| Crystal | Space group | Functional | Direct absorption onset at α = 10 μm⁻¹ [eV] | Direct contribution to the absorption coefficient at 589 nm [per μm] | Ideal PCE at 0.5 μm absorber thickness (direct transitions only) [%] |
|---|---|---|---|---|---|
| SrY₂S₄ | Fd3̄m | r2SCAN+rVV10 shifted to the HSE06 gap | 4.05 | 0.00 | 0.4 |
| inverse perovskite LiBaF₃ | - | r2SCAN shifted to the HSE06 gap | 9.97 | 0.00 | 0.0 |
| CaSe₂ | Pa3̄ | r2SCAN+rVV10 shifted to the HSE06 gap | 3.28 | 0.00 | 3.0 |
| Cs₂TlInF₆ | Fm3̄m | r2SCAN shifted to the HSE06 gap | 5.84 | 0.00 | 0.0 |
| Zn4B6O12Se | I-43m | r2SCAN shifted to the HSE06 gap | 6.71 | 0.00 | 0.0 |
| MgInF₃ | Pm3̄m | r2SCAN shifted to the HSE06 gap | 4.14 | 0.00 | 0.0 |
| Li2NiGe3O8 | P4332 | r2SCAN+U shifted to the HSE06 gap | 6.40 | 0.00 | 0.0 |
| Rb4CdNp3O12 | Im-3m | r2SCAN shifted to the HSE06 gap | 4.25 | 0.00 | 0.0 |
| Fr₂RbScCl₆ | Fm3̄m | r2SCAN+rVV10 shifted to the HSE06 gap | 6.04 | 0.00 | 0.0 |
| Cs₂KScBr₆ | Fm3̄m | r2SCAN+rVV10 shifted to the HSE06 gap | 5.06 | 0.00 | 0.0 |
| K₃TeO₄F | P4̄3m | r2SCAN shifted to the HSE06 gap | 5.76 | 0.00 | 0.0 |
| NaSrMnH₆ | F4̄3m | r2SCAN shifted to the HSE06 gap | 5.75 | 0.00 | 3.4 |
| AgMg₂WO₆ | P2₁/c | r2SCAN shifted to the HSE06 gap | 1.90 | 32 | 21.6 |
| Fr₂KGaCl₆ | Fm3̄m | r2SCAN+rVV10 shifted to the HSE06 gap | 5.89 | 0.00 | 0.0 |
| Fr₂DyAgF₆ | Fm3̄m | r2SCAN shifted to the HSE06 gap | 7.91 | 0.00 | 0.0 |
| Pu(BH₄)₃ | Fm3̄c | r2SCAN shifted to the HSE06 gap | 3.51 | 0.00 | 0.9 |
| CsNiPO₄·6H₂O | F4̄3m | r2SCAN+U shifted to the HSE06 gap | 7.87 | 0.00 | 0.0 |
| Zn4B6O12Te | I-43m | r2SCAN shifted to the HSE06 gap | 6.60 | 0.00 | 0.0 |
| K4Al3Si3O12Cl | P-43n | r2SCAN shifted to the HSE06 gap | 7.95 | 0.00 | 0.0 |
| BaPa₂N₄ | Fd3̄m | r2SCAN shifted to the HSE06 gap | 3.74 | 0.00 | 0.7 |
| Sr2Ta2O7 | Fd-3m | r2SCAN shifted to the HSE06 gap | 5.79 | 0.00 | 0.9 |
| Cs₆RaCl₈ | Fm3̄m | r2SCAN+rVV10 shifted to the HSE06 gap | 6.90 | 0.00 | 0.0 |
| SrCaHfSnO₆ | F4̄3m | r2SCAN shifted to the HSE06 gap | 6.49 | 0.00 | 0.0 |
| HfOSe | P2₁3 | r2SCAN shifted to the HSE06 gap | 4.21 | 0.00 | 0.0 |